Simulation summary

According to r2SCAN meta-GGA, orthorhombic Mo3Gd2O12 has a Weiss constant θ of -0.56 K.

At the r²SCAN+U level, monoclinic SnCr2K2O6 [C2/m, #12] shows a Cr spin moment magnitude (with SOC) of 2.48 Bohr magnetons.